formula & case & functional & remark & result \\
\hline
amorphous indium gallium zinc oxide with an atomic ratio of In:Ga:Zn = 2:3:1 & Ga atom (bonded to 4 O; 3.21 Å from the defect) at interstitial H (charge -1; as a hydroxyl; nearest metals Ga at 2.5 Å, Ga at 2.7 Å, In at 2.8 Å, In at 3.0 Å and Ga at 3.2 Å) & LAK on r2SCAN geometries & such values missed their lab check; a learned potential made the glass; it may ionize in a larger cell; metals trap two of the electrons, and in HSE06 such forms are almost never as stable as charge +1; the sign means little, as η is near 1 & nuclear quadrupole coupling constant C_Q of ⁷¹Ga -16.9 MHz \\
a-InGaZnO$_4$ (cooling rate 270 K/ps) & Ga atom (bonded to 4 O; 2.69 Å from the defect) at interstitial H (charge +1; as a hydroxyl; nearest metals Ga at 2.3 Å, Ga at 2.7 Å, Zn at 2.7 Å, In at 2.8 Å and Zn at 3.0 Å) & LAK on r2SCAN geometries & such values missed their lab check; a learned potential made the glass & nuclear quadrupole coupling constant C_Q of ⁷¹Ga 18.5 MHz \\
non-crystalline In-Ga oxide of metal composition In:Ga = 3:1 & Ga atom (neighbours O at 1.88, 1.92, 1.94 and 2.11 Å; H at 1.67 Å; nearest metal In at 3.00 Å; 1.67 Å from the defect) at an O vacancy holding one H (charge -1; as H on metal; the missing O was bonded to 3 In and 1 Ga; nearest metals In at 2.0 Å, Ga at 2.1 Å, In at 2.5 Å, In at 3.3 Å and In at 3.6 Å) & HSE06 on r2SCAN geometries & such values missed their lab check; a learned potential made the glass; it may ionize in a larger cell; metals trap two of the electrons, and in HSE06 such forms are almost never as stable as charge +1; includes a lasting rearrangement of the glass & nuclear quadrupole coupling constant C_Q of ⁷¹Ga -16.6 MHz; asymmetry parameter of the nuclear quadrupole interaction 0.76 \\
amorphous In-Ga-Zn oxide (In:Ga:Zn = 1:3:2) & Ga atom (bonded to 4 O; 2.38 Å from the defect) at interstitial H (charge +1; as a hydroxyl; nearest metals Zn at 2.2 Å, Zn at 2.4 Å, Ga at 2.4 Å, Zn at 2.5 Å and Zn at 2.5 Å) & DFT (r2SCAN) & such values missed their lab check; a learned potential made the glass & nuclear quadrupole coupling constant C_Q of ⁷¹Ga 21.9 MHz; asymmetry parameter of the nuclear quadrupole interaction 0.48 \\
non-crystalline Ga-Zn oxide of metal composition Ga:Zn = 2:1 & Ga atom (neighbours O at 1.85, 1.87 and 1.92 Å; H at 1.58 Å; nearest metal Zn at 2.81 Å; 1.58 Å from the defect) at an O vacancy holding one H (charge +1; as H on metal; the missing O was bonded to 2 Ga and 1 Zn; nearest metals Ga at 1.8 Å, Zn at 2.2 Å, Ga at 2.8 Å, Ga at 3.1 Å and Ga at 3.3 Å) & DFT (r2SCAN) & such values missed their lab check; a learned potential made the glass & nuclear quadrupole coupling constant C_Q of ⁷¹Ga 19.2 MHz; asymmetry parameter of the nuclear quadrupole interaction 0.74 \\
non-crystalline In-Ga oxide of metal composition In:Ga = 1:5 & Ga atom (bonded to 4 O at 1.82 to 1.87 Å) (the lower in coupling of 2 such), quenched structure 2, no defects & DFT (r2SCAN) & such values missed their lab check; a learned potential made the glass & nuclear quadrupole coupling constant C_Q of ⁷¹Ga 12.6 MHz; asymmetry parameter of the nuclear quadrupole interaction 0.58 \\
Ga$_2$O$_3$ with an amorphous structure & Ga atom (bonded to 5 O; 3.22 Å from the defect) at an O vacancy holding one H (charge +1; as H on metal; the missing O was bonded to 4 Ga; nearest metals Ga at 1.8 Å, Ga at 2.1 Å, Ga at 2.2 Å, Ga at 2.3 Å and Ga at 3.4 Å) & DFT (r2SCAN) & such values missed their lab check; a learned potential made the glass & nuclear quadrupole coupling constant C_Q of ⁷¹Ga -16.7 MHz; asymmetry parameter of the nuclear quadrupole interaction 0.55 \\
amorphous indium gallium zinc oxide with an atomic ratio of In:Ga:Zn = 1:1:2 & Ga atom (bonded to 4 O; 3.17 Å from the defect) at an O vacancy holding one H (charge +1; as H on metal; the missing O was bonded to 2 Ga and 1 Zn; nearest metals Ga at 1.8 Å, Ga at 2.1 Å, Ga at 3.2 Å, Zn at 3.4 Å and Zn at 3.4 Å) & LAK on r2SCAN geometries & such values missed their lab check; a learned potential made the glass; includes a lasting rearrangement of the glass & nuclear quadrupole coupling constant C_Q of ⁷¹Ga 13.8 MHz \\
amorphous Ga-Zn oxide (Ga:Zn = 1:2) & Ga atom (bonded to 4 O; 3.93 Å from the defect) at an O vacancy holding one H (charge +1; as H on metal; the missing O was bonded to 4 Zn; nearest metals Zn at 1.8 Å, Zn at 2.0 Å, Zn at 2.5 Å, Zn at 3.0 Å and Ga at 3.0 Å) & HSE06 on r2SCAN geometries & such values missed their lab check; a learned potential made the glass & nuclear quadrupole coupling constant C_Q of ⁷¹Ga -14.2 MHz \\
non-crystalline Ga-Zn oxide of metal composition Ga:Zn = 5:1 & Ga atom (bonded to 5 O at 1.86 to 2.10 Å), quenched structure 2, no defects & DFT (r2SCAN) & such values missed their lab check; a learned potential made the glass & nuclear quadrupole coupling constant C_Q of ⁷¹Ga -16.1 MHz; asymmetry parameter of the nuclear quadrupole interaction 0.54 \\
non-crystalline In-Ga oxide of metal composition In:Ga = 1:2 & Ga atom (bonded to 4 O; to 5 O without the defect; 2.49 Å from the defect) at an O vacancy holding two H (charge +2; as one H on metal and a hydroxyl; the missing O was bonded to 1 In and 2 Ga; nearest metals Ga at 1.8 Å, In at 2.1 Å, Ga at 2.2 Å, In at 3.3 Å and Ga at 3.6 Å) & DFT (r2SCAN) & such values missed their lab check; a learned potential made the glass; the structure isn't a minimum in HSE06 & nuclear quadrupole coupling constant C_Q of ⁷¹Ga 28.9 MHz; asymmetry parameter of the nuclear quadrupole interaction 0.86 \\
amorphous indium gallium zinc oxide with an atomic ratio of In:Ga:Zn = 1:2:1 & Ga atom (neighbours O at 1.83, 1.83 and 1.85 Å; H at 1.64 Å; nearest metal In at 3.09 Å; 1.64 Å from the defect) at an O vacancy holding one H (charge +1; as H on metal; the missing O was bonded to 1 In, 1 Ga and 1 Zn; nearest metals Ga at 1.7 Å, Zn at 1.9 Å, In at 2.9 Å, Zn at 3.5 Å and Ga at 3.5 Å) & LAK on r2SCAN geometries & such values missed their lab check; a learned potential made the glass; includes a lasting rearrangement of the glass & nuclear quadrupole coupling constant C_Q of ⁷¹Ga 3.7 MHz; asymmetry parameter of the nuclear quadrupole interaction 0.52 \\
amorphous indium gallium zinc oxide with an atomic ratio of In:Ga:Zn = 2:1:2 & Ga atom (bonded to 5 O; 2.40 Å from the defect) at an O vacancy holding two H (charge +2; as one H on metal and a hydroxyl; the missing O was bonded to 2 In, 1 Ga and 1 Zn; nearest metals Zn at 1.9 Å, In at 2.2 Å, Ga at 2.4 Å, In at 2.6 Å and Zn at 3.2 Å) & HSE06 on r2SCAN geometries & such values missed their lab check; a learned potential made the glass; the sign means little, as η is near 1 & nuclear quadrupole coupling constant C_Q of ⁷¹Ga 23.1 MHz \\
amorphous In-Ga-Zn oxide (In:Ga:Zn = 2:2:1) & Ga atom (bonded to 4 O at 1.81 to 1.88 Å) (the lower in coupling of 2 such), defect-free, quenched sample 6 & HSE06 on r2SCAN geometries & such values missed their lab check; a learned potential made the glass & nuclear quadrupole coupling constant C_Q of ⁷¹Ga -17.6 MHz \\
amorphous Ga-Zn oxide (Ga:Zn = 1:1) & Ga atom (bonded to 4 O; 3.64 Å from the defect) at an O vacancy holding one H (charge -1; as H on metal; the missing O was bonded to 2 Ga and 2 Zn; nearest metals Ga at 1.3 Å, Zn at 1.8 Å, Zn at 2.1 Å, Zn at 3.2 Å and Zn at 3.4 Å) & HSE06 on r2SCAN geometries & such values missed their lab check; a learned potential made the glass; metals trap two of the electrons, and in HSE06 such forms are almost never as stable as charge +1 & nuclear quadrupole coupling constant C_Q of ⁷¹Ga -17.5 MHz \\
non-crystalline In-Ga oxide of metal composition In:Ga = 1:1 & Ga atom (bonded to 5 O; 2.95 Å from the defect) at interstitial H (charge +1; as a hydroxyl; nearest metals In at 2.7 Å, In at 2.7 Å, In at 2.9 Å, Ga at 2.9 Å and In at 3.0 Å) & LAK on r2SCAN geometries & such values missed their lab check; a learned potential made the glass & nuclear quadrupole coupling constant C_Q of ⁷¹Ga 19.2 MHz \\
amorphous indium gallium zinc oxide with an atomic ratio of In:Ga:Zn = 1:3:6 & Ga atom (bonded to 4 O; 3.42 Å from the defect) at an O vacancy (charge 0; the missing O was bonded to 2 Ga and 1 Zn; nearest metals Ga at 1.3 Å, Ga at 1.7 Å, Zn at 2.3 Å, Ga at 3.1 Å and Zn at 3.1 Å) & HSE06 on r2SCAN geometries & such values missed their lab check; a learned potential made the glass & nuclear quadrupole coupling constant C_Q of ⁷¹Ga -12.3 MHz \\
amorphous In-Ga-Zn oxide (In:Ga:Zn = 2:1:1) & Ga atom (bonded to 4 O at 1.80 to 1.93 Å) (the lower in coupling of 2 such), defect-free, quenched sample 5 & HSE06 on r2SCAN geometries & such values missed their lab check; a learned potential made the glass & nuclear quadrupole coupling constant C_Q of ⁷¹Ga -19.1 MHz \\
amorphous indium gallium zinc oxide with an atomic ratio of In:Ga:Zn = 1:1:4 & Ga atom (bonded to 4 O; 3.56 Å from the defect) at interstitial H (charge -1; as H on metal; nearest metals Zn at 1.7 Å, In at 2.0 Å, Zn at 2.4 Å, Zn at 3.1 Å and Ga at 3.3 Å) & DFT (r2SCAN) & such values missed their lab check; a learned potential made the glass; usually not the lowest form at this charge & nuclear quadrupole coupling constant C_Q of ⁷¹Ga 21.7 MHz; asymmetry parameter of the nuclear quadrupole interaction 0.40 \\